crystal; symmetry; case; method; result
ordered Sc₀.₅Ga₀.₅N; P4/mmm, No. 123; on the lattice of ScInN2; DFT-PBEsol; wavenumber of the lowest-lying optical phonon at the Brillouin zone centre (negative if imaginary) -163.9 1/cm
anti-Ruddlesden-Popper Ca₄Sb₂O; -; -; DFT-PBEsol; "second-order elastic constant C33 95.06 GPa; second-order elastic constant C44 28.59 GPa; νH 0.230; longitudinal wave velocity of the polycrystalline aggregate 5.005 km/s; transverse elastic wave velocity in the polycrystal 2.965 km/s; Debye temperature ΘD from the average sound velocity 335.2 K"
Al3PAsSb; Cm; -; DFT-PBEsol; ΔHf -0.34 eV atom⁻¹
InAuSb₂; C2/m, No. 12; -; DFT-PBEsol; theoretical energy gap 0.00 eV